monoclinic CaAl2O4 (monocalcium aluminate) in No. 11, element: Ca | a learned potential, harmonic, on a structure that the potential relaxed and DFT didn't | lowest optical phonon at Γ (negative if imaginary) by a learned potential 163 cm⁻¹ | highest phonon at Γ without the LO shift by a learned potential 769 cm⁻¹ | lowest phonon among the waves that double the cell (negative if imaginary) by a learned potential 80 cm⁻¹ | most imaginary phonon (negative, or 0 if there is none) by a learned potential 0 cm⁻¹ | top of the phonon spectrum by a learned potential 880 cm⁻¹ | mean phonon frequency by a learned potential 453 cm⁻¹
monoclinic La12Sb3PO28 in No. 12 | a learned potential, harmonic, on a structure that the potential relaxed and DFT didn't | lowest optical phonon at Γ (negative if imaginary) by a learned potential -58 cm⁻¹ | highest phonon at Γ without the LO shift by a learned potential 738 cm⁻¹ | lowest phonon among the waves that double the cell (negative if imaginary) by a learned potential -59 cm⁻¹ | most imaginary phonon (negative, or 0 if there is none) by a learned potential -59 cm⁻¹ | top of the phonon spectrum by a learned potential 738 cm⁻¹
TlBa16Cu31O32 in C2/m, element: Tl | a learned potential, harmonic, on a structure that the potential relaxed and DFT didn't | lowest optical phonon at Γ (negative if imaginary) by a learned potential -56 cm⁻¹ | highest phonon at Γ without the LO shift by a learned potential 650 cm⁻¹ | most imaginary phonon (negative, or 0 if there is none) by a learned potential -56 cm⁻¹ | top of the phonon spectrum by a learned potential 663 cm⁻¹
cubic titanium disulfide | a learned potential, harmonic, on a structure that the potential relaxed and DFT didn't | lowest optical phonon at Γ (negative if imaginary) by a learned potential -118 cm⁻¹ | highest phonon at Γ without the LO shift by a learned potential 396 cm⁻¹ | lowest phonon among the waves that double the cell (negative if imaginary) by a learned potential -82 cm⁻¹ | most imaginary phonon (negative, or 0 if there is none) by a learned potential -118 cm⁻¹ | top of the phonon spectrum by a learned potential 399 cm⁻¹